With DFT (r2SCAN), we obtain for A15 Nb3Sb (+2.4% biaxial strain in the (110) plane) an electron-phonon coupling strength λ of 0.366 and an electron mean free path (EMFP) at 300 K of 4.667 nm. When unstrained Nb3Sb (A15, Pm-3n) is measured, the electron–phonon coupling constant is 0.3. Calculations on Au7Cu (Fm-3m) with DFT (r2SCAN) yield an electron-phonon coupling strength λ of 0.262 and an electron mean free path (EMFP) at 300 K of 22.27 nm. With DFT (r2SCAN), we obtain for MgLuScIn (F-43m) (on the lattice of MgLaScIn) an electron-phonon coupling strength λ of 0.234 and an electron mean free path (EMFP) at 300 K of 6.943 nm. Calculations on TaTiV2N4 (Pmm2) with DFT (r2SCAN) yield an electron-phonon coupling strength λ of 0.410 and an electron mean free path (EMFP) at 300 K of 3.305 nm.